Computed values

In5NP3As(11-20) slab (R3m), 8.1 Å thick layer | r2SCAN | average distance from each atom to its closest neighbor 2.416 Å | slab thickness between the outermost nuclei 7.185 Å | separation of the closest pair of atoms 2.082 Å
BaIr2As2(100) slab (I4/mmm), 8.1 Å thick layer | BEEF-vdW | work function Φ 3.74 eV
cubic CaSiO3 perovskite, ruthenium at the silicon position, substitution level 1/7 | DD-PBE0 | total spin moment ms of the cell 2 Bohr magnetons | largest atomic spin magnetic moment 1.205 Bohr magnetons
AuTlS2(100) slab (P4/mbm), 7.4 Å thick layer | HSE06 | computed band-gap energy 1.19 eV
Cu2ZnIn2S5 (Cm) | PBEsol | volume per atom 20.5 Å³/atom
NaLa2TlTe4 (P2/m) | HSE06 | computed largest gap near EF 1.556 eV | computed highest occupied to lowest unoccupied eigenvalue gap 1.556 eV
ZrTi2N3 (P-3m1), hafnium at the zirconium position, substitution level 1/8 | HSE06 | near-Fermi-level density of states (DOS, window half-width ≈ 0.4 eV) 0.303 states/eV per atom
Mo, slab model of the (001) surface, approximately 8 Å thick | HSE06 | computed band-gap energy 0.00 eV
NbW2Mo(110) slab (F-43m), 11.2 Å thick layer | PBEsol | surface energy σ 3.26 J/m2
MgSc2Co (P4/mmm), (110) surface, 8.8 Å film | PBEsol | average distance from each atom to its closest neighbor 2.661 Å | slab thickness between the outermost nuclei 6.674 Å | separation of the closest pair of atoms 2.430 Å
Cs2PdAuO4 (Amm2) | r2SCAN+D3(BJ) | formation energy from the elements -0.90 eV/atom
CrW7B8 (C2) | r2SCAN | average distance d_avg from Cr to the 7 nearest atoms 2.291 Å | average distance d_avg from W to the 7 nearest atoms 2.339 Å
WCrO4 (Cmmm), Mo substituting for W, 1 in 4 | HSE06 (remark: not the ground state) | largest atomic spin magnetic moment 2.638 Bohr magnetons
CaPd2Au10 (P-1) | r2SCAN | near-Fermi-level density of states (DOS, window half-width ≈ 0.4 eV) 0.320 states/eV per atom
Sr4BiTe3 (Pm-3m), neutral Te-on-Sr antisite (next to 2 Bi and 4 Te), 32-atom cell | HSE06 | near-Fermi-level density of states (DOS, window half-width ≈ 0.4 eV) 0.409 states/eV per atom
Ba2YPdO6 (Fm-3m), neutral palladium vacancy, vs. pure elements, 40 atoms/cell | vdW-DF2 (remark: doubtful: it includes the strain energy of another functional's geometry) | formation energy 7.70 eV
zinc-blende ZnTe, titanium at the zinc position, substitution level 1/16 | PBEsol+U | total spin moment ms of the cell 1.999 Bohr magnetons | largest atomic spin magnetic moment 1.455 Bohr magnetons
K4NiO4 (C2/m) | optPBE-vdW | total magnetic moment per atom 0.22 μB per atom
Sr3Zn3Si2Ge (R32) | r2SCAN | bulk modulus 54 GPa
TaIrNiZn (I-4m2), Pt substituting for Ir, 1 in 8 | MACE-MPA-0 (machine-learned potential) | substitution energy E_sub -0.13 eV
AlSiCN(11-20) slab (P3m1), 7.7 Å thick layer | HSEsol (remark: doubtful: it includes the strain energy of another functional's geometry) | surface energy σ 2.78 J/m2
SrRuSi3 (I4mm), aluminum at the silicon position (4-fold site), substitution level 1/27 | rMS-RPBEl (remark: doubtful: it includes the strain energy of another functional's geometry) | substitution energy E_sub 0.15 eV
W2S3Te (C2/m) | HSE06+D3(BJ) (remark: doubtful: it includes the strain energy of another functional's geometry) | formation energy from the elements -0.75 eV/atom
Ti4AlSnC2(11-20) slab (P-6m2), 7.7 Å thick layer | r2SCAN | average distance from each atom to its closest neighbor 2.234 Å | slab thickness between the outermost nuclei 6.786 Å | separation of the closest pair of atoms 2.001 Å